| formula | system | functional | remark | result |
|---|---|---|---|---|
| bare Ru(0001) | reaction HfCp2Me2 → Hf(C5H5)Me2* + C5H5* (HfCp2Me2 = bis(cyclopentadienyl)dimethylhafnium) at a full inhibitor layer of bis(dimethylamino)dimethylsilane (bound by SiMe2(NMe2)2 → SiC6H17N2* + ½ H2; 1.9 per nm²), less one molecule per cell,, 1.57 nm² cell | rev-vdW-DF2//r2SCAN+rVV10 | not checked against measurements; a product has no bond to the surface, and might desorb | reaction energy from the separated reactants to the adsorbed products -0.18 eV |
| amorphous MoO3 with 4.1 OH/nm² (model of the native oxide on Mo) | reaction [C6H6N]* + Ru(tmm)(CO)3 → [C6H6N]Ru(tmm)(CO)2* + CO (Ru(tmm)(CO)3 = tricarbonyl(trimethylenemethane)ruthenium) at a full inhibitor layer of aniline (bound by aniline + OH* → C6H6N* + H2O; 2.7 per nm²), less one molecule per cell,, lateral cell area 1.46 nm², under 10 Pa of gas | transition-state theory on rev-vdW-DF2//r2SCAN+rVV10 | not checked against measurements; a structure isn't fully relaxed; from a constrained structure, not a true saddle; one patch of a glass that a learned potential made; with estimated vibrations | log10 of the rate constant from the adsorbed state in s⁻¹ at 250 °C -10.1 |
| bare Cu(111) surface | reaction Si(OH)(OtBu)3 → Si(OtBu)3* + OH* (Si(OH)(OtBu)3 = tris(tert-butoxy)(hydroxy)silane), simulation cell cross-section 1.48 nm² | r2SCAN+rVV10 | - | dTS(Si–O) of the bond cleaved in the reaction 1.89 Å; lower limit of the transition-state imaginary frequency 43 cm^-1 |
| a-HfO2 slab with 6.7 surface OH per nm² | reaction Hf(NMe2)4 → HfC8H24N4(H)* (in which the surface's O-H bond parts, with what it took from the surface in brackets; Hf(NMe2)4 = tetrakis(dimethylamido)hafnium) at a full inhibitor layer of imidazole (bound by imidazole + OH* → C3H3N2* + H2O; 3.3 per nm²), lateral cell area 1.19 nm², under 10 Pa of gas | transition-state theory on optB88-vdW//r2SCAN+rVV10 | not checked against measurements; from a constrained structure, not a true saddle; one patch of a glass that a learned potential made; the product can fall back, so it assumes a further step that takes 1 s; the true top may be higher; with estimated vibrations | lg(r_net / s⁻¹) per site, competing pathways excluded, T = 150 °C 2.2; lg(r_net / s⁻¹) per site, competing pathways excluded, T = 250 °C -1.1; lg(r_net / s⁻¹) per site, competing pathways excluded, T = 350 °C -4.3 |
| bare W(110) surface | tricarbonyl(cycloheptatriene)molybdenum adsorbed on a full inhibitor layer of butanal (bound by butanal → C4H7O* + ½ H2; 4.0 per nm²), simulation cell cross-section 1.48 nm² | transition-state theory on r2SCAN+rVV10 | not checked against measurements; with estimated vibrations | lg(k_des/s⁻¹), molecular desorption, T = 150 °C 12.4 |
| clean TiN(100) | MoCl5 adsorbed on a full inhibitor layer of butanoic acid (bound by nPrCOOH → C4H7O2* + ½ H2; 5.6 per nm²), lateral cell area 1.78 nm², under 10 Pa of gas | transition-state theory on rev-vdW-DF2//r2SCAN+rVV10 | not checked against measurements; each molecule is taken to wait as the bound ion; the adsorbed precursor is ionized, so this holds only at about one per cell; with estimated vibrations | log₁₀ of the equilibrium fractional surface coverage of the undissociated molecule at 400 °C, reactions excluded -3.9 |
| disordered RuO2 layer on Ru(0001), with 3.8 OH per nm² (a model of ruthenium's native oxide), carrying the product of MoCl5 → MoCl4* + Cl* | reaction MoCl4* + H2 → MoHCl3* + HCl, simulation cell cross-section 1.57 nm² | r2SCAN+rVV10 | not checked against measurements; one patch of a glass that a learned potential made; the precursor's own reaction is doubtful | reaction energy from the separated reactants to the adsorbed products 0.76 eV; ΔEr for non-interacting reactants going to non-interacting products 1.53 eV; E_des of the gaseous product 0.77 eV |
| bare Mo(110) surface | MoO2Cl2 adsorbed on a full inhibitor layer of pinacolborane (bound by HBpin → BC6H12O2* + ½ H2; 2.6 per nm²), less one molecule per cell,, lateral cell area 1.54 nm², under 10 Pa of gas | transition-state theory on rev-vdW-DF2//r2SCAN+rVV10 | not checked against measurements; with estimated vibrations | log₁₀ of the equilibrium fractional surface coverage of the undissociated molecule at 400 °C, reactions excluded 0.0 |